Calculated properties

(101) surface of α-cristobalite SiO₂ with 4.9 Q³ silanols/nm², band of the skeletal bend at CH bonded to two C and Ir (mixed with the skeletal bend at Ir bonded to four C and two O; the higher in wavenumber of 2 such; one mode per cell) at the reacting site after the step O-H* + Ir(EtCp)(cod) → O-Ir(cod)* + EtCpH (cod = 1,5-cyclooctadiene), 1.6 nm² per periodic cell by DFT-PBEsol (remark: such values missed their lab check in r2SCAN+rVV10; another conformer than in r2SCAN+rVV10; the product may have lower forms) → harmonic wavenumber 690 cm-1